First-principles data

When a vacant oxygen site adjacent to substitutional titanium on the hafnium site (Va_O–Ti_Hf) in baddeleyite-type hafnium(IV) oxide (charge -1, spin 1/2, on the O site with 3 Hf at a mean 2.08 Å, about C1 symmetry, nucleus: O with 2 Hf at 2.02 to 2.03 Å and 1 Ti at 2.06 Å, 2.06 Å from the atom with the most spin) is calculated with HSE06, the principal ¹⁷O hyperfine value (smallest in size) is 1.68 MHz, the principal ¹⁷O hyperfine value (middle in size) is 6.00 MHz, the principal ¹⁷O hyperfine value (largest in size) is 7.72 MHz and the core-polarization part of the isotropic ¹⁷O hyperfine coupling is -0.65 MHz.

When B on Si's site next to C on Si's site in alpha-quartz SiO2 (P3221) (charge 0, spin 1/2, about C1 symmetry, nucleus: O with 1 Si at 1.66 Å, with the most spin) is calculated with HSE06, the principal ¹⁷O hyperfine value (smallest in size) is 97.8 MHz, the principal ¹⁷O hyperfine value (middle in size) is 99.4 MHz, the principal ¹⁷O hyperfine value (largest in size) is -309 MHz and the core-polarization part of the isotropic ¹⁷O hyperfine coupling is 113 MHz.

We ran HSE06 on a vacant aluminum site (Va_Al) in theta-aluminum(III) oxide (C2/m) (charge +2, spin 3/2, on the Al site with 4 O at a mean 1.77 Å, about C1 symmetry, nucleus: O with 3 Al at 1.76 to 1.84 Å, 7.68 Å from the atom with the most spin) (remark: a lower, rearranged state exists; the state is in doubt; the ground state is unsure) and found that its principal ¹⁷O hyperfine value (smallest in size) is -0.72 MHz, its principal ¹⁷O hyperfine value (middle in size) is -0.77 MHz, its principal ¹⁷O hyperfine value (largest in size) is -5.86 MHz and its core-polarization part of the isotropic ¹⁷O hyperfine coupling is 1.22 MHz.